DFT results

At the r2SCAN with independent particles and HSE06's gap, at long wavelengths level, As2 Mg1 O10 Ti2 (space group P2<sub>1</sub>/c) shows an IPA birefringence Δn(0) in the static limit of 0.155 and an index of refraction n(λ → ∞) at the independent-particle level of 1.88.
According to r²SCAN, Nb1 Rh1 Sb1 (space group P6<sub>3</sub>mc) has a theoretical density of 9.83 g/cc, a formation energy with respect to competing phases of 248 meV/atom, an atomisation energy per atom of 5.14 eV atom⁻¹ and a density of states at the Fermi level of 0.76 per eV per atom.
At the HSE level, As1 Ba2 Na1 (space group R-3m) shows a computed band gap of 0.00 eV.
At the perturbation theory (r2SCAN) level, sulvanite copper niobium sulfide (space group P-43m) (temperature: 600, bands: hse06, carriers: electrons, doping: 21) shows a high-frequency dielectric constant used as input to AMSET of 6.3.